Simulation summary

## C₅MoTa₂Zr₂ in Cm, Nb substituting for Ta (site 1 of 2), site fraction 1/6
PET-OMAD-S (machine-learned potential) results
substitution energy: 0.1 eV

## calcium fluorotitanate in Fm3̄m, Cl substituting for F, site fraction 1/24
SevenNet-l3i5 (machine-learned potential) results
substitution energy: 2.7 eV